Computed values

[r2SCAN] Ga2MnSe2S2 (#1): manganese phonon band centre = 162 1/cm, gallium phonon band centre = 178 1/cm, selenium phonon band centre = 151 1/cm, sulfur phonon band centre = 253 1/cm
[r2SCAN] CuLaSeS (#14): lanthanum phonon band centre = 109 1/cm, copper phonon band centre = 109 1/cm, selenium phonon band centre = 136 1/cm, sulfur phonon band centre = 240 1/cm
[r2SCAN] Cr4GeS8 (#216): DOS-weighted average phonon frequency ωav = 251 1/cm, θD (from mean phonon frequency) = 482 K, maximum phonon gap width Δω_max = 7 1/cm, ZPVE = 46.7 meV atom⁻¹, specific heat at constant volume at 298 K = 0.528 J/g·K
[r2SCAN] Al3FeSi2 (#60): iron phonon band centre = 264 1/cm, aluminum phonon band centre = 276 1/cm, silicon phonon band centre = 272 1/cm